First-principles data

* tetragonal Br3Cs2K5O2 (I4/mmm): r2SCAN+rVV10 shifted to the HSE06 gap n(E ⊥ c) at 589 nm 1.68, index of refraction along c at a wavelength of 589 nm 1.78
* hexagonal scandium nickel silicide ScNi3Si2 (P6/mmm): r2SCAN mean interband ε″ (800–2500 nm) 25
* trigonal bismuth manganese oxide BiMn2O6 (P-31m): HSE06 calculated direct band gap 1.53 eV, calculated SOC-corrected band gap 0.94 eV
* La2NiCuCd4 (Amm2): r2SCAN lanthanum 5d occupation number per atom 2.8, lanthanum 5d band centre (filled states only, Fermi level at zero) -2.14 eV, lanthanum 4f occupation number per atom 0.2, lanthanum 4f band centre (filled states only, Fermi level at zero) -1.42 eV, nickel 3d occupation number per atom 9.0, nickel 3d band centre (filled states only, Fermi level at zero) -1.63 eV